Simulation summary

Formula, Space group, Functional, Remark, avg. NN distance at the Pb site (6 neighbors) [angstrom]
PbWSi2O8, "Pm, monoclinic", DFT-PBE, doubtful: the result may have an error that comes from the set-up or the analysis, 2.597
ordered PbS0.25Se0.25Te0.5, "C2/m, monoclinic", DFT (LDA), -, 3.086